1. Ta2Nb4Mo5W (Cm): DFT (r2SCAN) heat of formation -0.08 eV atom⁻¹
2. Li4SrBi2 (R-3m, No. 166): DFT-PBEsol heat of formation -0.69 eV atom⁻¹
3. W2CuPd3 (Pmm2, No. 25): PET-MAD-S 1.6 (machine-learned potential) heat of formation 0.08 eV atom⁻¹
4. TaNb3C2N2 (P-6m2, No. 187): hybrid DFT (HSE06) (remark: doubtful: it includes the strain energy of another functional's geometry) heat of formation -0.94 eV atom⁻¹
5. K2Na2ZrS3Se (Cm, No. 8): PET-OMat-S (machine-learned potential) heat of formation -1.33 eV atom⁻¹
6. Cu4SnSiS6 (Cm, No. 8): SCAN (remark: doubtful: it includes the strain energy of another functional's geometry) heat of formation -0.48 eV atom⁻¹
7. MgBeO2 (Cm, No. 8): DFT-PBEsol heat of formation -2.63 eV atom⁻¹
8. YIrAl (P-62m, No. 189): PET-OMAD-S (machine-learned potential) heat of formation -0.90 eV atom⁻¹
9. PdSnSb2 (Cmmm, No. 65): r2SCAN-L heat of formation -0.11 eV atom⁻¹
10. AuRhF4 (Cmmm, No. 65): SevenNet-l3i5+D3(BJ) (machine-learned potential) (remark: doubtful: it relaxed to a cell whose proportions differ from the given one's by over 8%) heat of formation -1.05 eV atom⁻¹
11. ordered LaZn0.5Cd0.5 (Pmm2, No. 25): DFT-PBEsol heat of formation -0.28 eV atom⁻¹
12. ScZrV2P2 (I4mm, No. 107): DFT (LDA) (remark: doubtful: it includes the strain energy of another functional's geometry) heat of formation -1.21 eV atom⁻¹
13. Ca2NiPtN (P4/mmm, No. 123): DFT-PBEsol heat of formation -0.72 eV atom⁻¹
14. BaZnGa2Ge (I-4m2, No. 119): optB88-vdW (remark: doubtful: it includes the strain energy of another functional's geometry) heat of formation -0.40 eV atom⁻¹
15. Ag2CdGeS2Te2 (C2, No. 5): hybrid DFT (HSE06) heat of formation -0.34 eV atom⁻¹
16. ordered Sc0.2In0.8N (I4/m, No. 87): DFT (r2SCAN) heat of formation -0.35 eV atom⁻¹
17. In2GaAlP3Bi (Cm, No. 8): DFT (r2SCAN) heat of formation -0.29 eV atom⁻¹
18. AgCd2GaTe4 (I-42m): DFT (r2SCAN) heat of formation -0.45 eV atom⁻¹
19. Mg2Zn3S2Te3 (R3m, No. 160): DFT-PBEsol heat of formation -0.70 eV atom⁻¹
20. Pt10InSn (C2/m, No. 12): hybrid DFT (HSE06) heat of formation -0.33 eV atom⁻¹
21. SrCaLa2Rh (P4/mmm, No. 123): SG4 heat of formation -0.22 eV atom⁻¹
22. Nb6PdRh (Pm-3, No. 200): DFT-PBEsol heat of formation -0.23 eV atom⁻¹
23. RuRhAl (Cmcm, No. 63): DFT (r2SCAN) heat of formation -0.27 eV atom⁻¹
24. MoPtNi2 (I4/mmm, No. 139): DFT (r2SCAN) heat of formation -0.11 eV atom⁻¹